DFT results

amorphous HfO₂ with a surface OH density of 6.7 nm⁻², surface Hf atom (bonded to 6 O, and to N of the adsorbate; 3.1 Å below the adsorbate-free surface's top heavy atom) beside intact adsorbed benzotriazole, coverage = 0.84/nm2 by r²SCAN on r²SCAN+rVV10 geometries (remark: one small patch, and a learned potential made the glass) => Bader atomic charge q(Hf) in the electronic ground state 2.65 e, final-state Bader charge of Hf, including the core-hole charge 2.80 e
(101)-oriented α-cristobalite SiO₂ with a single-silanol surface concentration of 4.9 × 10¹⁴ cm⁻², Hf atom (in C7H19HfN2O; bonded to O and 2 N, and to 2 O of the surface) of the adsorbed product of the step O-Hf(NEtMe)3* + MeOH → O-Hf(NEtMe)2(OMe)* + HNEtMe (earlier: Hf(NEtMe)4 binds at O-H and loses NEtMe as HNEtMe), coverage = 0.61/nm2 by r²SCAN on r²SCAN+rVV10 geometries (remark: the product may have lower forms) => Bader atomic charge q(Hf) in the electronic ground state 2.47 e, final-state Bader charge of Hf, including the core-hole charge 2.53 e, number of electrons gained by the adsorbate on core-hole formation from Bader analysis, which overestimates the charge transfer 0.21